{"formula": "tetragonal K2PdCl4 (potassium tetrachloropalladate(II))", "sg": "#123", "xc": "GGA-PBEsol", "lattice parameter a [Å]": 6.985, "lattice constant c [Å]": 4.093, "calculated density [g/cc]": 2.714, "average nearest-neighbor distance [Å]": 2.555, "average Cl nearest-neighbor distance [Å]": 2.292, "experiment": "a = 7.05, c = 4.1 Å (K2PtCl4 type), density 2.67 g/cm³ (298 K)"}
{"formula": "rock-salt zinc oxide", "sg": "#225", "case": "(001) surface plane, 10.7 Å slab", "xc": "PBE+D3(BJ)", "VBM depth below vacuum [eV]": 5.12, "experiment": "ZnO (P63mc): ionisation energy 7.4 eV"}
{"formula": "tetragonal PaIr3", "sg": "#123", "case": "Ag dopant on an Ir site (Ag_Ir) (site 2 of 2), +2.4% (001) epitaxial strain, dopant fraction 1/24", "xc": "LDA", "DOS within ~0.4 eV of EF [states/eV per atom]": 0.565}
{"formula": "χ-WCo3", "case": "(0001) surface plane, 8.1 Å slab", "xc": "GGA-PBE", "remark": "doubtful: it includes the strain energy of another functional's geometry", "specific surface energy [J m⁻²]": 2.99}
{"formula": "triclinic ordered AsSbSe1.25S0.25Te1.5", "sg": "#2", "xc": "PBE+D3(BJ)", "average distance from Se to its 3 nearest neighbors [Å]": 2.770}
{"formula": "trigonal Al2NP", "sg": "#156", "case": "(11-20) surface plane, 3.5 Å slab", "xc": "LDA", "VBM depth below vacuum [eV]": 5.86}
{"formula": "fergusonite YNbO4", "sg": "C2/c", "xc": "GGA-PBEsol", "average distance from Y to its 8 nearest neighbors [Å]": 2.342}
{"formula": "orthorhombic GaTeCl", "sg": "#58", "xc": "SCAN", "calculated band gap Eg [eV]": 2.49}
{"formula": "HfSSe", "case": "isolated sheet", "xc": "GGA-PBEsol", "remark": "doubtful", "electron affinity (EA) [eV]": 5.74}
{"formula": "diamond cubic silicon", "sg": "#227", "case": "(110) surface plane, hydrogen-terminated film, 3.8 Å thick", "xc": "HSE06@PBE", "calculated direct band gap [eV]": 2.868, "experiment": "Si (Fd-3m): smallest direct gap 3.35 eV (298 K, unstrained, E0' transition at zone centre)"}
{"formula": "rhombohedral MoSeTe", "sg": "#160", "case": "isolated sheet, 2-layer-thick film", "xc": "r²SCAN", "remark": "doubtful", "electron affinity (EA) [eV]": 4.79}
{"formula": "L12 ZrIr3", "sg": "Pm-3m", "case": "(111) surface, 13.8 Å film", "xc": "BLYP", "DOS within ~0.2 eV of EF [states/eV per atom]": 0.944}
{"formula": "cubic ordered CsBr0.75Cl0.25", "sg": "#229", "xc": "GGA-PBEsol", "bulk modulus K [GPa]": 16}
{"formula": "Ca2SnPBr3", "sg": "P4/mmm", "xc": "SCAN", "average volume per atom [Å3/atom]": 29.3}
{"formula": "orthorhombic ordered TiSi0.5Ge0.5", "sg": "#31", "case": "(100) surface plane, 7.3 Å slab", "xc": "LDA", "remark": "doubtful: it includes the strain energy of another functional's geometry", "specific surface energy [J m⁻²]": 2.03}
{"formula": "double perovskite LiBa2ReO6", "sg": "Fm-3m", "xc": "SevenNet-l3i5 (machine-learned potential)", "formation energy per atom [eV per atom]": -2.33}
{"formula": "NiFe", "case": "film with its surfaces parallel to the (110) planes, approximately 9 Å thick, {100} in cubic notation", "xc": "GGA-PBE", "DOS within ~0.2 eV of EF [states/eV per atom]": 0.920, "spin polarisation near the Fermi level [%]": -61.85, "highest spin magnetic moment among all atomic sites [Bohr magnetons]": 2.946}
{"formula": "Y2GaAlN4", "sg": "Cm", "case": "(010) surface, 7.0 Å film", "xc": "r²SCAN", "calculated direct band gap [eV]": 1.927}
{"formula": "rock-salt indium nitride", "sg": "#225", "case": "(110) surface plane, 8.2 Å slab", "xc": "GGA-PBEsol", "average nearest-neighbor distance [Å]": 2.259, "separation of the film's two opposite outermost atomic planes [Å]": 6.506, "smallest interatomic separation [Å]": 2.204}
{"formula": "KI (potassium iodide)", "case": "film with its surfaces parallel to the (001) planes, around 11 angstroms thick, outermost potassium swapped out for sodium", "xc": "GGA-PBE", "electron affinity (EA) [eV]": 2.77}
{"formula": "zinc-blende indium phosphide", "sg": "#216", "case": "(110) surface plane, 8.3 Å slab", "xc": "vdW-DF2", "electron affinity (EA) [eV]": 4.07, "experiment": "electron affinity 4.38 eV (single crystal, (110) face, photoelectric threshold minus gap)"}
{"formula": "orthorhombic NbRu3Al2", "sg": "#65", "case": "(010) surface plane, 12.7 Å slab", "xc": "GGA-PBE", "DOS within ~0.2 eV of EF [states/eV per atom]": 0.446}
{"formula": "β-germanium nitride", "sg": "#176", "case": "C dopant on a N site (C_N) (site 2 of 2), 12.5% C doping", "xc": "PBE0", "calculated HOMO-LUMO gap [eV]": 0.000}
{"formula": "4H-SiC", "sg": "P63mc", "xc": "GGA-PBEsol", "lattice parameter a [Å]": 3.083, "lattice constant c [Å]": 10.09, "experiment": "a = 3.08 Å (4H, may contain about 1 at% Al, X-ray diffraction)"}
{"formula": "zinc-blende CdSe", "sg": "F-43m", "xc": "rSCAN", "calculated widest gap in the density of states around EF [eV]": 0.985, "calculated HOMO-LUMO gap [eV]": 0.985, "experiment": "band gap 1.67 eV (zincblende)"}
{"formula": "orthorhombic ordered AlSe0.5S0.5", "sg": "#31", "case": "(100) surface plane, 9.4 Å slab", "xc": "GGA-PBE", "VBM depth below vacuum [eV]": 5.20}
{"formula": "trigonal Sn2GeSeTe2", "sg": "#156", "xc": "GGA-PBEsol", "bulk modulus K [GPa]": 43}
{"formula": "R8 germanium", "sg": "#148", "case": "substitutional B (B_Ge) (site 2 of 2), on 1 of 32 sublattice sites", "xc": "GGA-PBE", "DOS within ~0.4 eV of EF [states/eV per atom]": 0.134}
{"formula": "trigonal Ge2P2Te", "sg": "#164", "case": "isolated sheet, 2-layer-thick film", "xc": "GGA-PBEsol", "DOS within ~0.2 eV of EF [states/eV per atom]": 0.381}
{"formula": "antifluorite Rh2As", "case": "Sb dopant on an As site (Sb_As), 12.5% Sb doping", "xc": "r²SCAN", "lattice parameter a [Å]": 5.735, "average distance from the dopant site to its 8 nearest neighbors [Å]": 2.565, "per-atom volume change ΔV/V0 [%]": 2.084}
{"formula": "Sc3AlN4", "sg": "R-3m", "case": "(11-20) surface, 6.3 Å film", "xc": "PW91", "VBM depth below vacuum [eV]": 3.55}
{"formula": "Ge2CrMoTe6", "case": "isolated sheet", "xc": "HSE", "calculated band gap Eg [eV]": 0.88}